Calculated properties

Compound & Symmetry & Case & Functional & Remark & Result \\
\hline
CaAl2SiSn & P3m1 & on the lattice of SrAl2SiSn & DFT-LDA & - & near-Fermi-level density of states (DOS, window half-width ≈ 0.2 eV) 0.209 states/eV per atom \\
orthorhombic Sc$_{2}$Cu$_{2}$Zn & Immm, No. 71 & - & r2SCAN+rVV10 & - & near-Fermi-level density of states (DOS, window half-width ≈ 0.2 eV) 0.752 states/eV per atom \\
WMoNiAl & F-43m & on the lattice of TaMoNiAl & r2SCAN meta-GGA & - & near-Fermi-level density of states (DOS, window half-width ≈ 0.2 eV) 0.367 states/eV per atom; Fermi-surface average of v$_{F}$ 4.312 10⁵ m/s; spin polarisation near the Fermi level 68.34 %; maximum spin magnetic moment on a single atom 0.721 μB \\
Nd3SiN & Pm-3m & - & LDA+U & - & near-Fermi-level density of states (DOS, window half-width ≈ 0.2 eV) 0.570 states/eV per atom; spin polarisation near the Fermi level 25.73 %; maximum spin magnetic moment on a single atom 2.926 μB \\
orthorhombic LaAuSi & Pmmm, No. 47 & fixed LaZnSi cell & r2SCAN+D3(BJ) & - & near-Fermi-level density of states (DOS, window half-width ≈ 0.2 eV) 0.481 states/eV per atom \\
tetragonal Ta$_{2}$Ru & I4/mmm, No. 139 & - & GGA-PBEsol & - & near-Fermi-level density of states (DOS, window half-width ≈ 0.2 eV) 0.862 states/eV per atom; Fermi-surface average of v$_{F}$ 3.968 10⁵ m/s; polarization-averaged intraband plasma energy 5.800 eV; Drude plasma frequency for light polarized in the basal plane 6.189 eV; Drude ħω_p (c-axis component) 4.932 eV; bulk resistivity × MFP, directional mean 7.951 10⁻¹⁶ Ω m² \\
cubic ZnLi$_{3}$ & Pm$\bar{3}$m, No. 221 & - & HSEsol & - & near-Fermi-level density of states (DOS, window half-width ≈ 0.2 eV) 0.356 states/eV per atom; Fermi-surface average of v$_{F}$ 8.895 10⁵ m/s \\
tetragonal In$_{3}$TiRh$_{4}$ & P4/mmm, No. 123 & - & GGA-PBEsol & - & near-Fermi-level density of states (DOS, window half-width ≈ 0.2 eV) 0.455 states/eV per atom; arithmetic mean of the Voigt and Reuss shear moduli 64.09 GPa; Young's modulus E in the Hill approximation 172.3 GPa; stiffness matrix element C11 258.9 GPa; stiffness matrix element C12 129.8 GPa; stiffness matrix element C13 165.7 GPa \\
cubic TaHfWMo & F$\bar{4}$3m, No. 216 & - & GGA-PBEsol & - & near-Fermi-level density of states (DOS, window half-width ≈ 0.2 eV) 1.119 states/eV per atom; Fermi-surface average of v$_{F}$ 5.655 10⁵ m/s; arithmetic mean of the Voigt and Reuss shear moduli 65.21 GPa; Young's modulus E in the Hill approximation 177.8 GPa; stiffness matrix element C11 311.5 GPa; stiffness matrix element C12 170.0 GPa \\
RuNiAgAl2 & I4mm & +2.25% biaxial strain in the (001) plane, other dimensions held & GGA-PBEsol & - & near-Fermi-level density of states (DOS, window half-width ≈ 0.2 eV) 0.423 states/eV per atom; polarization-averaged intraband plasma energy 4.802 eV; Drude plasma frequency for light polarized in the basal plane 5.000 eV; Drude ħω_p (c-axis component) 4.379 eV; bulk resistivity × MFP, directional mean 12.19 10⁻¹⁶ Ω m²; basal-plane ρλ 10.86 10⁻¹⁶ Ω m² \\
rhombohedral AgAuSn & R$\bar{3}$m, No. 166 & - & AM05 & - & near-Fermi-level density of states (DOS, window half-width ≈ 0.2 eV) 0.291 states/eV per atom; ΔE relative to F$\bar{4}$3m -34.31 meV atom⁻¹ \\
LaY4Cu & P4/mmm & - & optB86b-vdW & - & near-Fermi-level density of states (DOS, window half-width ≈ 0.2 eV) 1.563 states/eV per atom \\
BaRh2B2 & I4/mmm & - & HSE06 hybrid DFT & - & near-Fermi-level density of states (DOS, window half-width ≈ 0.2 eV) 0.166 states/eV per atom \\
tetragonal PdGe & P4/nmm, No. 129 & - & DFT-LDA & - & near-Fermi-level density of states (DOS, window half-width ≈ 0.2 eV) 0.210 states/eV per atom; Fermi-surface average of v$_{F}$ 8.380 10⁵ m/s \\
Pr2Fe3CuB4 & C222 & - & GGA-PBEsol & - & near-Fermi-level density of states (DOS, window half-width ≈ 0.2 eV) 1.438 states/eV per atom; spin polarisation near the Fermi level 61.73 %; maximum spin magnetic moment on a single atom 1.791 μB; arithmetic mean of the Voigt and Reuss shear moduli 80.40 GPa; Young's modulus E in the Hill approximation 196.2 GPa; isotropic Poisson ratio (VRH) 0.220 \\
TiAuIn & P63/mmc & - & HSE06 hybrid DFT & - & near-Fermi-level density of states (DOS, window half-width ≈ 0.2 eV) 0.571 states/eV per atom; arithmetic mean of the Voigt and Reuss shear moduli 47.82 GPa; Young's modulus E in the Hill approximation 127.5 GPa; stiffness matrix element C11 220.0 GPa; stiffness matrix element C12 122.1 GPa; stiffness matrix element C13 65.01 GPa \\
β-MoB & - & +3.6% equibiaxial strain in (100) & vdW-DF3-opt2 & - & near-Fermi-level density of states (DOS, window half-width ≈ 0.2 eV) 0.491 states/eV per atom; Fermi-surface average of v$_{F}$ 5.531 10⁵ m/s; strain energy per atom 46.47 meV atom⁻¹; direction-averaged in-plane stress σ$_{ip}$ (positive for tension) 19.32 GPa \\
tetragonal CaYNi$_{2}$ & P4/mmm, No. 123 & - & GGA-PBEsol & - & near-Fermi-level density of states (DOS, window half-width ≈ 0.2 eV) 0.558 states/eV per atom; Fermi-surface average of v$_{F}$ 4.823 10⁵ m/s; arithmetic mean of the Voigt and Reuss shear moduli 31.99 GPa; Young's modulus E in the Hill approximation 82.22 GPa; stiffness matrix element C11 106.4 GPa; stiffness matrix element C12 44.72 GPa \\
tetragonal CuFeSb & P4/nmm, No. 129 & - & r2SCAN meta-GGA & doubtful: two programs disagree under PBEsol & near-Fermi-level density of states (DOS, window half-width ≈ 0.2 eV) 0.380 states/eV per atom \\
orthorhombic ordered RhCd$_{0.5}$Zn$_{1.5}$ & Cmmm, No. 65 & - & WC & - & near-Fermi-level density of states (DOS, window half-width ≈ 0.2 eV) 0.338 states/eV per atom \\
monoclinic Zr$_{2}$CoNi & P2$_{1}$/m, No. 11 & biaxially strained by +1% in the (001) plane, cell otherwise fixed & optB88-vdW & - & near-Fermi-level density of states (DOS, window half-width ≈ 0.2 eV) 0.861 states/eV per atom \\
orthorhombic Lu$_{2}$Pd$_{2}$Ge & Immm, No. 71 & - & SCAN & - & near-Fermi-level density of states (DOS, window half-width ≈ 0.2 eV) 0.546 states/eV per atom \\
tetragonal MnAgZnIn & P4mm, No. 99 & uniaxially strained by -2.25% along [110] & GGA-PBEsol & doubtful: it relaxed to a cell whose proportions differ from the given one's by over 8% & near-Fermi-level density of states (DOS, window half-width ≈ 0.2 eV) 0.529 states/eV per atom; Fermi-surface average of v$_{F}$ 3.933 10⁵ m/s; spin polarisation near the Fermi level -8.14 %; maximum spin magnetic moment on a single atom 2.831 μB; strain energy per atom 2.032 meV atom⁻¹; uniaxial normal stress (compression negative) -1.750 GPa \\
Zr4Ge2CN & P-3m1 & on the lattice of Zr4Sn2CN & r2SCAN+SOC & - & near-Fermi-level density of states (DOS, window half-width ≈ 0.2 eV) 0.381 states/eV per atom \\